With DFT-r2SCAN, we obtain for Ir4TaLa2Ge3 (P-4m2, #115) a nearest neighbours (Ir–Ge) of 2.51 Å, a nearest neighbours (Ta–Ir) of 2.57 Å and a nearest neighbours (La–Ge) of 3.24 Å.
With DFT-r2SCAN, we obtain for LiGaS2O8 (C2/m, #12) a nearest neighbours (S–O) of 1.43 Å, a nearest neighbours (Ga–O) of 1.92 Å and a nearest neighbours (Li–O) of 1.95 Å.